Calculations on ZrSI [Cmcm, orthorhombic] with r2SCAN+rVV10 yield an atomic volume of 30.1 Å³/atom.
With DFT (r2SCAN), we obtain for Ti7Al3C9 [P63/mmc, hexagonal] (no spin) an atomic volume of 10.4 Å³/atom.